Calculated properties

Calculations on gaseous TaF4(NHtBu) (name: (tert-butylamido)tetrafluorotantalum) with r²SCAN-D4//ωB97X-D3(BJ) (remark: not checked against measurements; the ion is at best metastable) yield an adiabatic ionisation potential (AIP) of 8.83 eV.

With PBE0-D3(BJ)//ωB97X-D3(BJ), we obtain for gaseous GaClI2 (name: chlorodiiodogallium) (remark: not checked against measurements) an adiabatic ionisation potential (AIP) of 9.46 eV and an adiabatic electron affinity EA_ad of 2.11 eV.

With ωB97M-V//ωB97X-D3(BJ), we obtain for gaseous In(NHMe)2 (name: bis(methylamido)indium) (remark: not checked against measurements) an adiabatic ionisation potential (AIP) of 6.43 eV.

Calculations on gaseous c-C5F8 (name: octafluorocyclopentene) with r²SCAN-D4//ωB97X-D3(BJ) yield an adiabatic ionisation potential (AIP) of 10.70 eV.